At the PBE level, neutral B_i in TaW2MoSi8 (P2/m) (supercell size: 24 atoms, reference: pure elements) shows a defect formation energy of 1.50 eV.
According to PBE, Sr4Bi2O (I4/mmm) has a mean atomic volume of 32.3 A^3/atom.
According to WC, the (111) surface of L12 TaCo3 (Pm-3m) (6.2 Å film) has an electronic density of states near the Fermi level (within about 0.2 eV) of 1.720 states/eV per atom.
At the LDA level, the (11-20) surface of CdHgSe2 (P3m1) (t_film = 4.4 Å) (remark: doubtful: it includes the strain energy of another functional's geometry) shows a surface energy per unit area of 0.27 J/m2.
At the r2SCAN level, the (11-20) surface of SiC (R-3m) (t_film = 10.8 Å) shows a surface energy per unit area of 2.75 J/m2. Experiment gives SiC (phase not stated) a mean surface energy of 2.8 J/m² (ceramic).
According to MACE-MPA-0 (machine-learned potential), Ti3CN2 (P21/m) (remark: without LO-TO splitting) has a top zone-centre optical mode of 646 cm^-1.
According to PBE, the (001) surface of In2MoO6 (P4_2/mnm) (t_film = 14.4 Å) has a conduction band minimum below the vacuum level of 3.58 eV.
At the r2SCAN level, As substituting for Si in Pd2Ni2SiGe3 (Pm) (1 in 4) shows a substitution energy E_sub of 0.40 eV.